Calculated properties

a free-standing (100) film of 7 cation layers cut from rock salt (Fm-3m) MgO, 3×3 cell, bare, doped with 1 Ca for Mg per 79 Å² cell, dopants in the second cation layer / r²SCAN on r²SCAN+rVV10 geometries (remark: the same calculation in r2SCAN+rVV10 missed its lab check) / segregation energy from the film's middle (negative if favorable) -0.052 eV per Ca
slab model of the monoclinic HfO₂ (-111) surface (P21/c, free-standing, 6 cation layers), clean surfaces, 1 Ca substituting for Hf and 1 O vacancy per 44 Å² cell, dopants in the surface cation layer / r²SCAN+rVV10 (remark: this method missed its lab check) / segregation energy from the film's middle (negative if favorable) -2.372 eV per Ca